Computed values

Pd6Co intermetallic in C2/m
functional: EAM (force field)
shear modulus (Hill average): 56.26 GPa
Young's modulus (Hill average): 154.5 GPa
Poisson's ratio (Hill average): 0.373
longitudinal speed of sound in a polycrystal: 4.893 km/s
transverse speed of sound in a polycrystal: 2.204 km/s
elastic Debye temperature: 305.0 K

Ag2InBiI6 (silver indium bismuth iodide) in R3, in the K2InBiI6 lattice
functional: PBEsol
mean distance to the nearest neighbour: 2.897 Å
mean distance from the Ag site to its 6 nearest neighbours: 3.618 Å

o-hafnium dioxide in Pca21, -2.25% axial strain in the [001] direction
functional: mBJ
remark: doubtful
mean electron mass: 2.11 electron masses

TiNiCu2 intermetallic in P21/m, (001) biaxial strain, ε = -1%
functional: PET-OMAD-S (machine-learned potential)
energy relative to the unstrained cell: 2.146 meV/atom
mean in-plane stress, positive in tension: -2.858 GPa